Simulation summary

Crystal  Space group  Theory  Remark  ΔEf [eV atom⁻¹]
trigonal CsGeSbI6  No. 149  DFT (r2SCAN)  -  -0.82
cubic Ba2SrCoSe6  No. 225  DFT-PBEsol  -  -1.04
Ca2LaAg2Ga7  R-3m  DFT-PBEsol  -  -0.46
orthorhombic ordered YAs0.25Sb0.75  No. 65  DFT (r2SCAN)  -  -1.49
monoclinic HfNi3Si4  No. 6  WC  doubtful: it includes the strain energy of another functional's geometry  -0.48
rhombohedral Y5C  No. 166  DFT-PBEsol  -  -0.14
monoclinic Ca3MgZn2N2Bi2  No. 6  DFT (LDA)  doubtful: it includes the strain energy of another functional's geometry  -0.67
CdSnBe2Te4  C2  PET-MAD-S 1.6 (machine-learned potential)  -  -0.32
triclinic Cu3Te6BrCl2  No. 1  DFT (r2SCAN)  doubtful: it includes the strain energy of another functional's geometry  -0.25
Au9CuAg2  Cmmm  hybrid DFT (HSE06)  doubtful: it includes the strain energy of another functional's geometry  -0.02
orthorhombic LaY5IrSe2  No. 38  DFT (r2SCAN)  -  -1.02
TaW3Se8  Imm2  r2SCAN+D3(BJ)  -  -0.68
Ni6InGaN  P4/nmm  DFT-PBEsol  -  -0.25
monoclinic ordered TiSi0.75Ge0.25  No. 10  DFT (r2SCAN)  -  -0.51
Ce2HfN2S2  I4/mmm  DFT-PBEsol  -  -1.85
rhombohedral Ni3In2Sn3  No. 166  MS0  doubtful: it includes the strain energy of another functional's geometry  0.25